First-principles data

CCSD(T)//PBE0-D3(BJ) gives the gas-phase reaction SiH3Me → SiH3 + Me a bond dissociation enthalpy at 298 K of 366.8 kJ/mol.

r2SCAN-D4//PBE0-D3(BJ) gives the gas-phase reaction S(OH) → S + OH (remark: not checked against measurements) a bond dissociation enthalpy at 298 K of 322.9 kJ/mol.

ωB97M(2)//PBE0-D3(BJ) predicts that the gas-phase reaction Si(NMe2)3(dmp) → Si(NMe2)3 + dmp (dmp: 3-dimethylaminopropyl) (remark: not checked against measurements) has a bond dissociation enthalpy at 298 K of 381.7 kJ/mol.

ωB97M-V//PBE0-D3(BJ) gives the gas-phase reaction Hf(NMe2)3(acac) → Hf(NMe2)3 + acac (acac: acetylacetonato) (remark: not checked against measurements) a bond dissociation enthalpy at 298 K of 536.9 kJ/mol, a Gibbs energy of reaction at 298 K and 1 bar of 470 kJ/mol, a Gibbs energy of reaction at 500 K and 1 bar of 424 kJ/mol and a Gibbs energy of reaction at 700 K and 1 bar of 379 kJ/mol.

ωB97M-V//PBE0-D3(BJ) predicts that the gas-phase reaction MoCl5Br → MoCl5 + Br (remark: unsure, as CCSD(T) disagrees) has a bond dissociation enthalpy at 298 K of 17.5 kJ/mol, a Gibbs energy of reaction at 298 K and 1 bar of -24 kJ/mol, a Gibbs energy of reaction at 500 K and 1 bar of -53 kJ/mol and a Gibbs energy of reaction at 700 K and 1 bar of -82 kJ/mol.

PBE0-D3(BJ) predicts that the gas-phase reaction ZrPh(OMe)3 → Zr(OMe)3 + Ph (remark: not checked against measurements) has a bond dissociation enthalpy at 298 K of 328.1 kJ/mol and a reaction entropy at 298 K and 1 bar of 179 J/(mol K).

CCSD(T)//PBE0-D3(BJ) predicts that the gas-phase reaction GaH2(OiPr) → GaH(OiPr) + H (remark: not checked against measurements) has a bond dissociation enthalpy at 298 K of 339.1 kJ/mol.

ωB97M(2)//PBE0-D3(BJ) predicts that the gas-phase reaction InMe2(nBu) → InMe2 + nBu (remark: not checked against measurements) has a bond dissociation enthalpy at 298 K of 255.1 kJ/mol.

ωB97M(2)//PBE0-D3(BJ) gives the gas-phase reaction TaMe3 → TaMe2 + Me (remark: a ground state's spin is unsure) a bond dissociation enthalpy at 298 K of 313.6 kJ/mol.

ωB97M(2)//PBE0-D3(BJ) predicts that the gas-phase reaction TiCl2(NH2)2 → TiCl(NH2)2 + Cl has a bond dissociation enthalpy at 298 K of 414.8 kJ/mol.

PBE0-D3(BJ) gives the gas-phase reaction Zr(NMe2)3(acac) → Zr(NMe2)2(acac) + NMe2 (acac: acetylacetonato) (remark: not checked against measurements) a bond dissociation enthalpy at 298 K of 278.4 kJ/mol and a reaction entropy at 298 K and 1 bar of 201 J/(mol K).

CCSD(T)//PBE0-D3(BJ) predicts that the gas-phase reaction Zn(acac)2(CO) → Zn(acac)2 + CO (acac: acetylacetonato) (remark: not checked against measurements; a ligand is only loosely held) has a bond dissociation enthalpy at 298 K of 7.7 kJ/mol.

r2SCAN-D4//PBE0-D3(BJ) predicts that the gas-phase reaction AlMeCl2(py) → AlMeCl2 + pyridine (py: pyridine) (remark: this method missed its lab check) has a bond dissociation enthalpy at 298 K of 147.7 kJ/mol.

r2SCAN-D4//PBE0-D3(BJ) predicts that the gas-phase reaction WOCl4 → WOCl3 + Cl has a bond dissociation enthalpy at 298 K of 306.3 kJ/mol.

PBE0-D3(BJ) predicts that the gas-phase reaction Ti(NMe2)3(OEt) → Ti(NMe2)2(OEt) + NMe2 (remark: not checked against measurements) has a bond dissociation enthalpy at 298 K of 308.0 kJ/mol and a reaction entropy at 298 K and 1 bar of 200 J/(mol K).

CCSD(T)//PBE0-D3(BJ) gives the gas-phase reaction YF → Y + F (remark: not checked against measurements; the program warned about an electronic state) a bond dissociation enthalpy at 298 K of 673.4 kJ/mol.

CCSD(T)//PBE0-D3(BJ) predicts that the gas-phase reaction Te(OtBu)2 → Te(OtBu) + OtBu (remark: not checked against measurements) has a bond dissociation enthalpy at 298 K of 250.6 kJ/mol.

r2SCAN-D4//PBE0-D3(BJ) gives the gas-phase reaction BH2(vinyl) → BH2 + vinyl (remark: not checked against measurements) a bond dissociation enthalpy at 298 K of 461.4 kJ/mol.

ωB97M(2)//PBE0-D3(BJ) predicts that the gas-phase reaction HfBr3 → HfBr2 + Br (remark: not checked against measurements) has a bond dissociation enthalpy at 298 K of 434.3 kJ/mol.

CCSD(T)//PBE0-D3(BJ) predicts that the gas-phase reaction SbH2I → SbH2 + I has a bond dissociation enthalpy at 298 K of 202.8 kJ/mol.

ωB97M-V//PBE0-D3(BJ) gives the gas-phase reaction YCp2(OMe) → YCp2 + OMe (remark: not checked against measurements) a bond dissociation enthalpy at 298 K of 479.9 kJ/mol, a Gibbs energy of reaction at 298 K and 1 bar of 435 kJ/mol, a Gibbs energy of reaction at 500 K and 1 bar of 402 kJ/mol and a Gibbs energy of reaction at 700 K and 1 bar of 368 kJ/mol.

ωB97M-V//PBE0-D3(BJ) predicts that the gas-phase reaction Te(nPr)Cl → TeCl + nPr (remark: spin-orbit coupling is treated only roughly) has a bond dissociation enthalpy at 298 K of 213.8 kJ/mol, a Gibbs energy of reaction at 298 K and 1 bar of 164 kJ/mol, a Gibbs energy of reaction at 500 K and 1 bar of 129 kJ/mol and a Gibbs energy of reaction at 700 K and 1 bar of 94 kJ/mol.

ωB97M-V//PBE0-D3(BJ) gives the gas-phase reaction Mo(NEtMe)4 → Mo(NEtMe)3 + NEtMe (remark: not checked against measurements) a bond dissociation enthalpy at 298 K of 275.5 kJ/mol, a Gibbs energy of reaction at 298 K and 1 bar of 206 kJ/mol, a Gibbs energy of reaction at 500 K and 1 bar of 157 kJ/mol and a Gibbs energy of reaction at 700 K and 1 bar of 109 kJ/mol.

ωB97M-V//PBE0-D3(BJ) gives the gas-phase reaction ZnHMe → ZnMe + H a bond dissociation enthalpy at 298 K of 335.1 kJ/mol, a Gibbs energy of reaction at 298 K and 1 bar of 301 kJ/mol, a Gibbs energy of reaction at 500 K and 1 bar of 277 kJ/mol and a Gibbs energy of reaction at 700 K and 1 bar of 252 kJ/mol.